DFT results

Q: What does r2SCAN give for AlHfNi (space group P6̄2m, hexagonal)?
A: The shear modulus is 79 GPa and the Young's modulus is 203 GPa.

Q: What does r2SCAN give for Cu₆GeZn (space group P6̄m2, hexagonal)?
A: The shear modulus is 48 GPa and the Young's modulus is 129 GPa.

Q: What does r2SCAN give for BaO₅Y₂Zn (space group I4/mcm, tetragonal)?
A: The shear modulus is 75 GPa and the Young's modulus is 192 GPa.

Task: estimate the r2SCAN result for AsGeSc₂ (space group Cmcm, orthorhombic).
Answer: shear modulus 58 GPa and Young's modulus 144 GPa